Computed values

With LDA, we obtain for Li2TlAsS4 (space group I-42m) a cell volume per atom of 21 Å^3/atom. Calculations on CrTiWN3 (space group P3m1) with PBEsol yield a cell volume per atom of 9 Å^3/atom. Calculations on CrAs2 (space group Pnnm) with N12-SX (remark: not the ground state) yield a theoretical energy gap of 0.6 eV. Calculations on LaAgPt2In2 (space group Cccm) with r²SCAN (remark: without LO-TO splitting) yield a highest Γ-point phonon frequency of 218 cm^-1. Calculations on ZnHgPb2O6 (space group R3) with r²SCAN yield a highest Gamma-point phonon wavenumber of the calculated cell of 575.4 cm^-1 and a ΔH_mix relative to ZnPbO3 (R3c) and HgPbO3 (R3c) of 13.82 meV per atom. With PBEsol, we obtain for Cs2GeCl5Br (space group I4mm) (+0.8% uniaxial strain along [110]) a lowest zone-center optical phonon frequency (negative if imaginary) of 44.54 cm^-1. With vdW-DF3-opt2, we obtain for B2NP (space group P-4m2) (at 4 GPa) a cell volume per atom of 9 Å^3/atom. Calculations on MgPt (space group P4/mmm) with PET-OMat-S (machine-learned potential) yield a cell volume per atom of 16 Å^3/atom.